Calculated properties

crystal; symmetry; case; functional; remark; result
Hg2S2Te3Zn3; No. 44; -; LDA; -; formation energy per atom -0.3 eV per atom
Mg-Cu-Al-Zn compound Mg8Cu2AlZn; No. 89; -; PBEsol; without LO-TO splitting; highest phonon wavenumber at q = 0 (without LO–TO splitting) 301 cm-1
CdI2-type zirconium ditelluride; -; +3% strain along the [11-20] axis, no transverse cell relaxation; HSEsol; -; N(E) within ~0.2 eV of EF 0.112 states/eV per atom
Hf-Pd-Cu compound Hf4PdCu; No. 123; -; PBEsol; -; formation energy per atom -0.3 eV per atom
Nb-Ru-Mo compound NbRuMo; No. 156; -; MS-PBEl; -; "N(E) within ~0.2 eV of EF 1.195 states/eV per atom; average electron speed at the Fermi level 3.860 10⁵ m/s"
SeTe3Zr4; No. 107; -; vdW-DF3-opt1; -; "N(E) within ~0.4 eV of EF 0.571 states/eV per atom; mixing enthalpy with respect to P4/nmm ZrTe and P4/nmm ZrSe 17.31 meV per atom"
InGa2N2As; Imm2; -; PET-OMat-S (machine-learned potential); -; atomic volume 17 Å^3/atom
tungsten aluminum oxide (WAlO4); No. 65; biaxially strained by +2.4% in the (010) plane; LDA; -; N(E) within ~0.2 eV of EF 0.232 states/eV per atom